DFT results

Sn2Se (P6_3/mmc); hybrid DFT (HSE06); computed energy gap 0.0 eV
Ru2NiGeSi2 (P4/mmm); DFT-PBEsol; heat of formation -0.5 eV per atom
Ni3Fe2Mn5 (P4/mmm); LDA (VWN); magnetic moment 1.8 Bohr magnetons per atom
Rh2UGe2 (P4/nmm); DFT (LDA) (remark: not the ground state; doubtful: it includes the strain energy of another functional's geometry); heat of formation -0.5 eV per atom
Al7N3P3As (Imm2), in the unit cell of Ga7N3P3As; DFT-PBEsol; density of states within about 0.4 eV of the Fermi energy 0.053 states/eV per atom
CrTi4CN4 (I4mm); DFT (r2SCAN); density of states within about 0.2 eV of the Fermi energy 0.311 states/eV per atom; spin polarization near the Fermi level -13.84 %; highest spin magnetic moment among all atomic sites 2.615 μ_B
BeHg4Se5 (I-4), +1.6% biaxial strain in the (100) plane; PET-OMat-S (machine-learned potential); E_strained − E_unstrained 2.520 meV atom⁻¹; mean biaxial stress (tension positive) 0.901 GPa
Ti2AlN (P63/mmc), +0.75% biaxial strain in the (11-20) plane; DFT (r2SCAN); perpendicular strain ε⊥ along the (11-20) normal -0.356 %
Na3LaS3 (R-3); DFT (r2SCAN); absorption edge at α = 10 μm⁻¹ 3.939 eV; spectral reflectance at 589 nm 13.85 %; real part of the complex refractive index at 589 nm 2.185; imaginary refractive index (589 nm) 0.000; real part of the complex refractive index at 193 nm 2.048; imaginary refractive index (193 nm) 1.161
TiFe2Al (P4/mmm); rVV10; heat of formation -0.4 eV per atom
CrRu3 (Pm-3m); vdW-DF-cx; computed energy gap 0.0 eV
YAsSb (P4/nmm); DFT-PBEsol; density of states within about 0.4 eV of the Fermi energy 0.606 states/eV per atom
Bi3RuSc2O9 (P-3m1), on the lattice of Bi3RuFe2O9; DFT (r2SCAN); computed energy gap 0.0 eV
Ag2ScAsS4 (P2/m); hybrid DFT (HSE06); computed minimum direct band gap 1.475 eV; median optical transition energy 4.009 eV
ordered Rb1.5K0.5CuSb (Pm), uniaxial strain ∥ [100]: -2.4%; DFT-PBEsol; conduction-band effective mass 0.43 mₑ
ordered Sn0.25Ge0.75Se0.75Te0.25 (Pm), +1.2% (001) biaxial strain; r2SCAN+rVV10; computed minimum direct band gap 0.833 eV